According to r2SCAN+SOC, ZnAgCu2 in No. 99 has a DOS near EF (about ±0.2 eV) of 0.282 states/eV per atom and an average band velocity magnitude at EF of 10.99 10⁵ m/s.
According to HSE06, Mo2Sn3Pb in Fmm2 has a lowest ω_opt(Γ) (< 0 if imaginary) of 87.56 cm^-1.
At the HSEsol+SOC level, In3AuCa2 in No. 8 shows a DOS near EF (about ±0.2 eV) of 0.302 states/eV per atom.
At the HSE06 level, CrV2Ti3N6 in No. 12 shows a V/N of 9.2 Å^3/atom.
At the PBEsol level, Zn3Ni in No. 139 shows a resistivity–mean free path product in the basal plane of 8.829 10⁻¹⁶ Ω m² and a product of resistivity and electron mean free path along the c direction of 15.54 10⁻¹⁶ Ω m².
At the PBEsol level, Au2ThRb2S4 in No. 12 shows an E_form of -1.12 eV per atom.
According to PBEsol, ZnNiCo2N in No. 123 has a DOS near EF (about ±0.4 eV) of 0.967 states/eV per atom, a spin polarisation of the electronic states near the Fermi level of -13.90 %, a highest zone-center phonon frequency of the computed cell of 733.8 cm^-1 and a maximum atom-resolved spin moment of 0.531 μB.
At the optB88-vdW level, Al3CoIr2Ti3 in No. 189 shows a total magnetic moment per atom of 0.04 μB/atom.
According to RPA@r2SCAN, D022 Ni3Mo in No. 139 (remark: doubtful: it includes the strain energy of another functional's geometry) has an E_form of -0.01 eV per atom.
According to HSE06, Ti4Si3C in No. 221 has a transverse sound velocity vt of the polycrystalline aggregate of 3.987 km/s and an elastic-constant Debye temperature TD of 542.0 K.
At the mBEEF level, InTi3 in No. 223 shows a V/N of 17.8 Å^3/atom.
At the CHGNet 0.3.0+D3(BJ) (machine-learned potential) level, Cs2SeI4 in No. 139 (+2.4% biaxial strain in the (001) plane) shows an E_strain of 1.517 meV per atom and an average in-plane stress (tensile positive) of 0.210 GPa.
At the rVV10 level, InGaI6 in C2 shows a lowest ω_opt(Γ) (< 0 if imaginary) of 37.69 cm^-1.
According to PET-MAD-S 1.6 (machine-learned potential), Zr2Si2TeSe in No. 99 has a V/N of 21.2 Å^3/atom.
At the DD-r2SCANH level, K2Al2Se3Te in C2 (on the lattice of Ag2Al2Se3Te) shows a calculated direct band gap of 4.243 eV.
At the optB86b-vdW level, Ga4ZnP4S in No. 160 (remark: doubtful: it includes the strain energy of another functional's geometry) shows an E_form of -0.50 eV per atom.